DFT results

PdTe5 [P-1, No. 2] by r2SCAN → density of states N(E) averaged over approximately EF ± 0.4 eV 0.437 states/eV per atom, highest Γ-point phonon frequency of the simulation cell 167.4 cm-1